Calculated properties

amorphous In-Zn-O with In:Zn = 1:5, H atom (of a hydroxyl; nearest O at 0.997 and 1.69 Å; its O has Zn at 2.01 Å (which has 4 O), Zn at 2.10 Å (4 O), In at 2.15 Å (5 O)) at interstitial H (charge +1; as a hydroxyl; nearest metals Zn at 2.4 Å, Zn at 2.4 Å, Zn at 2.5 Å, Zn at 2.6 Å and Zn at 2.7 Å) by DFT-r2SCAN (remark: such values missed their lab check, which had only other elements; a learned potential made the glass; includes a lasting rearrangement of the glass) -> quadrupole coupling C_Q of ²H 0.202 MHz, field-gradient asymmetry η 0.03
Zn impurity at the fcc Cu Σ9[1-10](111)/(-1-15) asymmetric tilt grain boundary, Γ = 1/1.00 atoms/nm² by RPBE (remark: the same calculation in r2SCAN missed its lab check) -> segregation energy from a substitutional site in bulk Cu (negative if bound) (most stable site) -0.11 eV
the reaction O2* → 2 O* on Ru(10-15) precovered with 1.2 dmbd per nm², 1.69 nm² cell, dmbd: 2,3-dimethylbutadiene by RPBE//rev-vdW-DF2 (remark: not checked against measurements; an adsorbed state may be short-lived; it may split as it lands) -> reaction energy (each species adsorbed separately) -3.54 eV
OH-terminated α-cristobalite SiO2(101) with 4.9 single Si-OH groups per nm², band of the symmetric Si-C stretch of CH3 bonded to Si (mixed with the symmetric Si-O stretch of O bonded to two Si; one mode per cell) at the reacting site before the step O-SiMe3* + SiCl4 → O-SiCl3* + SiMe3Cl (earlier: SiMe3(NMe2) binds at O-H and loses NMe2 as HNMe2), 1.6 nm² surface cell by DFT-PBEsol (remark: such values missed their lab check in r2SCAN+rVV10; less sure, as it couples to atoms that were held) -> harmonic wavenumber 586 cm-1
IGZO (InGaZnO4) (P2/m, no. 10), (W_In + F_i) complex, ordered-cation cell, In site, coordination number 6 (O), d_avg = 2.19 Å, M = 0 μB (q = +2), M = 1 μB (q = +1), metastable at q = +1 by DFT-r2SCAN -> mass-weighted displacement ΔQ between the charge states (+2/+1) 2.55 amu^½ Å, largest displacement of an atom between the charge states (+2/+1) 0.15 Å
antipolar orthorhombic (Pbca) Hf0.5Zr0.5O2 with La on 6.25% of the cation sites and Ta on 6.25% of the cation sites, clamped to the polar phase's (001) plane at -2% biaxial strain, in its own lowest orientation, one quasi-random Hf14Zr14La2Ta2O64 cell by HSE06 on r²SCAN+rVV10 geometries (remark: not checked against measurements) -> energy relative to the polar Pca21 film -41.2 meV per formula unit
a rearranged form of amorphous Si3N4 with F and NH, after adsorbing 5.2 HF per nm², 1.16 nm² cell by r²SCAN+rVV10 (remark: a rebuilt layer, which a real surface needn't reach; one patch of a glass that a learned potential made) -> mean Bader charge before the modification (surface Si bonded to 1 F of the added atoms) 3.21 e, mean Bader charge after the modification (surface Si bonded to 1 F of the added atoms) 3.26 e, mean length of the intact back bonds to N before the modification (surface Si bonded to 1 F of the added atoms) 1.740 Å, mean length of the intact back bonds to N after the modification (surface Si bonded to 1 F of the added atoms) 1.753 Å
RhAl(110)/w-ZnO(0001)/RhAl(110) heterostructure under short-circuit boundary conditions, 8 cation planes thick, CsCl-type RhAl strained to fit the film, abrupt single-domain model, at the interface that the polarization points away from by r²SCAN+rVV10 (remark: not checked against measurements; the electrode is strained by up to 6.0%) -> areal density of contacts from the film's O to the electrode's Al 11.1 per nm², shortest length of contacts from the film's O to the electrode's Al 1.89 Å, mean length of contacts from the film's O to the electrode's Al 1.92 Å, areal density of contacts from the film's Zn to the electrode's Al 2.2 per nm², shortest length of contacts from the film's Zn to the electrode's Al 2.72 Å, mean length of contacts from the film's Zn to the electrode's Al 2.72 Å
Si vacancy near the SiO2/4H-SiC(1-100) interface, 3.8 Å past interface 2 into 4H-SiC, position bonded to 4 carbon atoms by DFT-HSE06 (remark: one site in one model; this method missed its lab check) -> isotropic C-13 hyperfine coupling of the atom with the most spin (charge state -3) 122.9 MHz
gallium nitride (GaN), (As_N + Li_Ga) complex, energetically preferred configuration in each charge state by DFT-HSE06 (remark: not checked against measurements) -> change in formation energy at a hydrostatic volume change of -1.5% (charge -1, Fermi level at the valence band top) 257 meV, change in formation energy at a hydrostatic volume change of +1.5% (charge -1, Fermi level at the valence band top) -260 meV, change in formation energy at -2% biaxial strain in the (001) plane (charge -1, Fermi level at the valence band top) 654 meV, change in formation energy at +2% biaxial strain in the (001) plane (charge -1, Fermi level at the valence band top) -836 meV, change in formation energy at -1% strain under uniaxial stress along [100] in the most favourable orientation (charge -1, Fermi level at the valence band top) 75 meV, change in formation energy at +1% strain under uniaxial stress along [100] in the most favourable orientation (charge -1, Fermi level at the valence band top) -155 meV
amorphous Ga-Zn oxide (Ga:Zn = 1:5), O atom (bonded to 1 Ga and 2 Zn; 3.38 Å from the defect) at interstitial H (charge -1; as H on metal; nearest metals Zn at 1.6 Å, Zn at 1.7 Å, Zn at 2.5 Å, Zn at 3.0 Å and Ga at 3.0 Å) by DFT-r2SCAN (remark: not checked against measurements; a learned potential made the glass; usually not the lowest form at this charge; includes a lasting rearrangement of the glass; without the cell's charged background, about 0.2 eV higher per unit of positive charge; with the core hole its sign may differ) -> initial-state O 1s binding-energy shift (relative to its element's mean in the defect-free film) -0.34 eV, initial-state O 1s binding-energy shift (relative to the same atom without the defect) -0.23 eV
gas-phase proton-transfer reaction WBr5 + HI → WBr4I + HBr by ωB97X-D3(BJ) -> activation entropy at 298 K and 1 bar (from separated reactants, doublet path) -155.7 J/(mol K), zero-point contribution to the activation enthalpy (from separated reactants, doublet path) -3.0 kJ/mol